* FeCo3Si2 (space group Cm), Cm order with 53% unlike pairs: PET-OMat-S (machine-learned potential) (remark: doubtful) E − E(C2/m order, 47% unlike pairs) 50.25 meV atom⁻¹